cubic MnFe2Ge(110) surface (Fm-3m), d_slab = 4.0 Å; r2SCAN+SOC (remark: doubtful: it includes the strain energy of another functional's geometry); surface energy 1.10 J/m2
tetragonal YScAs (P4/nmm); MACE-MPA-0 (machine-learned potential); volume 22.3 Å³/atom
tetragonal MgAg2SnTe4 (I-4), Cd substitutional on Ag (Cd_Ag) (site 2 of 2), on 1 of 8 sublattice sites; DFT (r2SCAN); lattice constant a 6.553 Å; lattice constant c 12.72 Å; mean distance from the doped site to its 4 nearest neighbours 2.860 Å; change in volume per atom 1.289 %
rhombohedral Sc4Au3Sn(10-10) surface (R-3m), d_slab = 6.9 Å; DFT-PBEsol; surface energy 1.30 J/m2
cubic MgYCu2 (Fm-3m); DFT-PBEsol; calculated band gap 0.00 eV
MgCuP (P63/mmc), Ga substituting for Mg, 12.5% Ga; DFT-PBEsol; density of states within about 0.4 eV of the Fermi level 0.168 states/eV per atom
rhombohedral ordered Mg0.5Cd0.5S0.75Te0.25(11-20) surface (R3m), d_slab = 6.3 Å; r2SCAN+rVV10; electron affinity 3.61 eV
tetragonal KNaLaTaO5 (P4/nmm), Mo substitutional on Ta (Mo_Ta), on 1 of 4 sublattice sites; hybrid DFT (HSE06) (remark: doubtful: two programs disagree under PBEsol); largest spin moment on one atom 0.523 μB
Ti2Mo (I4/mmm), Hf substituting for Ti, 1 in 18; BEEF-vdW; density of states within about 0.4 eV of the Fermi level 1.520 states/eV per atom
triclinic Cu4P4As7N (P1); DFT (r2SCAN); volume 18.5 Å³/atom
double perovskite Ba2CaReO6 (I4/m), Ta substitutional on Re (Ta_Re), on 1 of 4 sublattice sites; WC; density of states within about 0.4 eV of the Fermi level 0.339 states/eV per atom
hexagonal Co2Al5 (P63/mmc), Ag substitutional on Co (Ag_Co) (12-fold site), on 1 of 8 sublattice sites; DFT (r2SCAN); substitution energy 2.03 eV
rhombohedral Y8Ge3PS4 (R-3m), neutral P interstitial (P_i), 32 atoms per supercell, pure elements as reference; r2SCAN+SOC (remark: doubtful: it includes the strain energy of another functional's geometry); defect formation energy 1.24 eV
Sr2MnReSi2 (P-4m2); PET-OMat-S (machine-learned potential); shear modulus (Hill average) 27.07 GPa; Young's modulus (Hill average) 67.34 GPa; Poisson's ratio (Hill average) 0.244; longitudinal speed of sound in a polycrystal 3.834 km/s; transverse speed of sound in a polycrystal 2.232 km/s; elastic Debye temperature 255.3 K
hexagonal CdO(0001) surface (P63/mmc), d_slab = 4.7 Å; HSE12; calculated band gap 2.24 eV; vs experimental value: bulk CdO (Fm-3m): optical gap = 2.1 eV (mostly optical data, may exceed electronic gap)
hawleyite (CdS); DD-PBE0; calculated widest gap near the Fermi level 2.078 eV; calculated gap between filled and empty levels 2.078 eV; vs experimental value: band gap = 2.42 eV (sphalerite, 298 K)
rhombohedral Nb2VWC3 (R3m); BEEF-vdW; density of states within about 0.2 eV of the Fermi level 0.347 states/eV per atom
tetragonal PbTe2(100) surface (I4/mcm), d_slab = 13.8 Å; DFT-PBEsol; electron affinity 4.48 eV
rhombohedral Mn2Ni3Ge (R-3m), neutral Ni antisite on the Ge site (Ni_Ge), 24 atoms per supercell, pure elements as reference; DFT (r2SCAN); defect formation energy 1.01 eV
tetragonal Hf4CoAg (P4/mmm); DFT-PBEsol; elastic constant C13 103.6 GPa; elastic constant C33 178.4 GPa; elastic constant C44 70.55 GPa; largest spin moment on one atom 0.528 μB; Poisson's ratio (Hill average) 0.304; longitudinal speed of sound in a polycrystal 4.033 km/s
rhombohedral CuPd4O8 (R3m); DFT (r2SCAN); volume 12.4 Å³/atom
orthorhombic Nb13Au3 (Pmmm); r2SCAN+rVV10; density of states within about 0.4 eV of the Fermi level 1.018 states/eV per atom
orthorhombic Y3Au2Zn3(110) surface (Cmcm), d_slab = 8.1 Å; TASK; work function 3.04 eV
zircon-type HoVO4(100) surface, d_slab = 7.1 Å; rev-vdW-DF2+U (remark: doubtful: it includes the strain energy of another functional's geometry); surface energy -0.54 J/m2